Pt12 Ta1 V3 in Fmm2 by DFT-r2SCAN => formation energy per atom -0.56 eV/atom
Pb4 S1 Se1 Te2 in I4/mmm by DFT-HSE06 => formation energy per atom -0.48 eV/atom
Hf5 W4 in I4/mmm by DFT-r2SCAN => formation energy per atom 0.09 eV/atom
InGa2AsSb2 in Imm2 by DFT-PBEsol => formation energy per atom -0.15 eV/atom
Ca3 H2 Pb1 in Cmcm by BEEF-vdW (remark: doubtful: it includes the strain energy of another functional's geometry) => formation energy per atom -0.57 eV/atom
Fe2 Ni1 Pt3 in P4/mmm by DFT-HSE06 (remark: doubtful: it includes the strain energy of another functional's geometry) => formation energy per atom -0.46 eV/atom
Mn3Co5Ni2 in P4/mmm by PET-OMat-S (machine-learned potential) (remark: not the ground state) => formation energy per atom 0.02 eV/atom
Ag2 Se1 Sr1 Te1 in P3m1 by DFT-PBEsol => formation energy per atom -0.77 eV/atom